Task: estimate the r2SCAN+rVV10 result for Cs2RuO4 (Pnma).
Answer: maximum local magnetic moment 0.79 Bohr magnetons, spontaneous magnetization 0.00 T and lowest energy among non-FM spin configurations, referenced to FM -3 meV per magnetic atom

Experiment gives BeTe (F-43m) a smallest direct gap of 4.1 eV (zinc blende, 300 K, optical reflection), a band gap of 2.8 eV and a density of 5.09 g/cm³ (zincblende, calculated density).
Q: What does HSE06+D3 give for BeTe (F-43m)?
A: The calculated lowest direct bandgap is 4.42 eV, the calculated band gap including spin-orbit coupling is 2.21 eV, the crystal density is 5.33 g/cc and the energy above the lowest-energy combination of other phases is -451 meV atom⁻¹.

Task: estimate the r2SCAN result for the (1 0 1) face of tetragonal YAg4Al2 (I4/mmm, no. 139).
Answer: work function Φ 4.53 eV

Task: estimate the r2SCAN result for the (1 1 0) face of tetragonal Nb3Tc (P4/mmm, no. 123).
Answer: work function Φ 4.39 eV

Task: estimate the r2SCAN result for orthorhombic YCu2 (Imma, no. 74).
Answer: root mean square Fermi velocity 4.56 10⁵ m/s, unscreened plasma frequency along a 5.19 eV, intraband plasma frequency for b-axis polarisation 3.51 eV and unscreened plasma frequency along c 3.79 eV

Q: What does PBEsol give for the (20-21) face of hexagonal SrLaNi8B2 (P6/mmm, no. 191) (spin-paired calculation)?
A: The surface formation energy is 1.89 J m⁻².

Q: What does optB86b-vdW give for 1T-TiSeS (P3m1)?
A: The average volume per atom is 20.2 A^3/atom.

Q: What does a calculation of effective masses (r2SCAN on HSE06's structure, without spin-orbit coupling) give for monoclinic CaGa4O7 (C2/c, no. 15) (remark: or more)?
A: The highest hole effective mass in any crystal direction is 50 m0.

Task: estimate the r2SCAN result for Chevrel-phase TlMo6Se8.
Answer: average volume per atom 22.3 A^3/atom

Task: estimate the r2SCAN result for the (10-12) surface of LaAlSi2 (P-3m1).
Answer: r2SCAN E_ads(H2, molecular) -0.15 eV

Task: estimate the r2SCAN result for Ti3Ta3N (Fd-3m).
Answer: calculated E_gap 0.00 eV

Task: estimate the r2SCAN result for rhombohedral ordered ZnSe0.75S0.25 (R3m, no. 160).
Answer: modulus of elasticity in shear 31 GPa and Young's modulus (Y) 81 GPa

Q: What does r2SCAN give for Ho2ZnS4 (Pnma)?
A: The ΔHf is -1.99 eV atom⁻¹.

Task: estimate the r2SCAN result for orthorhombic V2Cr2C3 (Cmcm, no. 63).
Answer: ΔHf -0.27 eV atom⁻¹

Q: What does r2SCAN give for orthorhombic Mg7SiN6 (Ibam, no. 72)?
A: The crystal density is 2.96 g/cc, the energy above the lowest-energy combination of other phases is 83 meV atom⁻¹ and the crystal binding energy relative to isolated atoms is 4.21 eV atom⁻¹.

Q: What does r2SCAN give for the (1 1 0) face of tetragonal Y2PdAl (P4/mmm, no. 123)?
A: The surface formation energy is 1.20 J m⁻².

Q: What does r2SCAN+U give for monoclinic CdNi7Ge12O32 (Cm, no. 8)?
A: The average volume per atom is 10.4 A^3/atom.

Q: What does r2SCAN give for BaZn(CO3)2 (R-3)?
A: The K0 is 81 GPa.

Task: estimate the HSEsol result for tetragonal ordered MgSe0.5S0.5 (P-4m2, no. 115).
Answer: magnetic moment 0.00 μB/atom

Task: estimate the RPBE result for Pd5Te (C2/m) (remark: +1.44 eV on another face).
Answer: RPBE adsorption energy of O 1.696 eV

Task: estimate the r2SCAN result for tetragonal Pt5Be3 (P4/mmm, no. 123).
Answer: K0 237 GPa

Experiment gives BaZrO3 (Pm-3m) an electronic permittivity of 4.
Q: What does r2SCAN give for cubic BaZrO3 (Pm-3m, no. 221)?
A: The ε∞ (r2SCAN) is 4.48.

Task: estimate the r2SCAN result for orthorhombic ordered Zr0.5Ti0.5Si (Pmn2_1, no. 31).
Answer: crystal density 5.00 g/cc, energy above the lowest-energy combination of other phases 20 meV atom⁻¹, crystal binding energy relative to isolated atoms 5.79 eV atom⁻¹ and density of states at the Fermi level 0.24 per eV per atom

Experimentally, CsUVO6 (P21/c) has a density of 5.51 g/cm³ (margaritasite).
Task: estimate the r2SCAN result for CsUVO6 (P21/c).
Answer: crystal density 5.42 g/cc, energy above the lowest-energy combination of other phases -66 meV atom⁻¹ and crystal binding energy relative to isolated atoms 6.04 eV atom⁻¹